DFT results

At the r²SCAN level, the Y<sub>Mg</sub> defect in trigonal ordered Mg<sub>0.25</sub>Zn<sub>0.75</sub>O (P3m1) (1 in every 4 substituted) shows a ΔE<sub>sub</sub> of -0.26 eV. At the GGA-PBEsol level, Cd substituting for Al (next to 8 Al and 4 Nb) in TiNbAl6 (P4/mmm) (1 in 24) shows a ΔE<sub>sub</sub> of 1.28 eV. At the GGA-PBEsol level, the Sb<sub>Bi</sub> defect in cubic Au<sub>2</sub>Bi (Fd-3m) (1 in every 8 substituted) shows a ΔE<sub>sub</sub> of 0.34 eV. At the GGA-PBEsol level, the Y<sub>Ti</sub> defect (site 3 of 3) in monoclinic Be<sub>4</sub>HfTi<sub>3</sub>Si<sub>4</sub> (P2/m) (1 in every 6 substituted) shows a ΔE<sub>sub</sub> of 0.46 eV.